Calculated properties

When GaAlO3 (space group No. 160) is calculated with MACE-MPA-0 (machine-learned potential), the enthalpy of formation is -2.04 eV per atom. We ran DFT (LDA) on NaMgLaMoO6 (space group F-43m) (remark: doubtful: it includes the strain energy of another functional's geometry) and found that its enthalpy of formation is -2.81 eV per atom.